Task: estimate the WC result for orthorhombic Au5 In2 [Cccm, #66].
Answer: theoretical band gap 0.00 eV

Task: estimate the DFT-r2SCAN result for Ag2CuAl3 [P4/mmm].
Answer: theoretical band gap 0.00 eV

Task: estimate the DFT-PBEsol result for orthorhombic Al2 Fe1 Mn3 V2 [Fmmm, #69] (remark: doubtful).
Answer: theoretical band gap 0.00 eV

Q: What does DFT (LDA) give for rhombohedral Nb6 Pd7 [R3̄m, #166]?
A: The theoretical band gap is 0.00 eV.

Q: What does DFT-r2SCAN give for orthorhombic Al1 As3 Ga2 [Cmc2₁, #36] (Cmc21 order with 44% unlike pairs)?
A: The theoretical band gap is 1.36 eV.

Q: What does DFT-HSE06 give for orthorhombic As1 La5 N4 [Immm, #71]?
A: The theoretical band gap is 0.00 eV.

Q: What does rev-vdW-DF2 give for trigonal S7 Sn3 Te1 Zr1 [P3m1, #156] (on the lattice of TiSn3S7Te)?
A: The theoretical band gap is 0.00 eV.

Q: What does MN12-SX give for rhombohedral K1 Sc1 Se1 Te1 [R3m, #160]?
A: The theoretical band gap is 1.88 eV.

Q: What does GW (G0W0@HSE06) give for monoclinic O6 Pd2 Se1 Te1 [Cm, #8] (+2% uniaxial strain along [010], other dimensions held)?
A: The theoretical band gap is 3.07 eV.

Q: What does TM give for Cd2SeTe [P4/nmm]?
A: The theoretical band gap is 0.00 eV.

Q: What does DFT (LDA) give for tetragonal Mn2 Si2 Th1 [I4/mmm, #139] (spins parallel)?
A: The theoretical band gap is 0.00 eV.

Task: estimate the DFT-r2SCAN result for trigonal Al6 Cu1 Ni1 Pt2 [P3m1, #156].
Answer: theoretical band gap 0.00 eV

Task: estimate the HISS result for UCo4Sn [F-43m].
Answer: theoretical band gap 0.00 eV

Q: What does HSE06+D3 give for Cl [Cmce]?
A: The theoretical band gap is 4.40 eV.

Q: What does r²SCAN+D4 give for α-tetrathiafulvalene (C₆H₄S₄) (+1% biaxial strain in the (001) plane)?
A: The theoretical band gap is 1.48 eV.

Task: estimate the DFT-HSE06 result for orthorhombic As1 B4 Bi1 Sb2 [Amm2, #38] (+1.6% biaxial strain in the (001) plane, other dimensions held).
Answer: theoretical band gap 0.97 eV